crystal & symmetry & functional & remark & top zone-centre optical mode [cm^-1] \\
\hline
NaCuCdS$_{2}$ & P3m1, No. 156 & r²SCAN & without LO-TO splitting & 263 \\